{"compound": "a-InGaZnO4 (cooling rate 270 K/ps)", "system": "O atom (bonded to 3 Ga at 1.86 to 1.91 Å), quenched, defect-free, sample ID 2", "method": "LAK on r2SCAN geometries", "remark": "such values missed their lab check; a learned potential made the glass", "C_Q (e²qQ/h) of ¹⁷O [MHz]": 4.91}